First-principles data

Within r²SCAN+rVV10, the Fe-Co-Pd compound Fe2CoPd5 in P4/mmm is found to have a largest atomic spin magnetic moment of 3.393 Bohr magnetons.
La2NiZnO6 (lanthanum nickel zinc oxide) in R-3 (+3% uniaxial strain along [0001], other dimensions held) was studied in HSE, where its computed energy band gap equals 2.27 eV.